[DFT (r2SCAN)] In4Hf3Mg in Pmna: worst-axis resistivity scaling figure of merit ρ_0 × λ = 34.9 ×10⁻¹⁶ Ω m²
[DFT (r2SCAN)] Ru5WV4 in P4/mmm: worst-axis resistivity scaling figure of merit ρ_0 × λ = 19.9 ×10⁻¹⁶ Ω m², spin polarization P of the electric current = 14 %
[DFT (r2SCAN)] Sr2YbIrO6 in P21/c: worst-axis resistivity scaling figure of merit ρ_0 × λ = 109 ×10⁻¹⁶ Ω m², spin polarization P of the electric current = -100 %
[DFT (r2SCAN)] CuAu2Ge in P4/mmm: worst-axis resistivity scaling figure of merit ρ_0 × λ = 11.6 ×10⁻¹⁶ Ω m²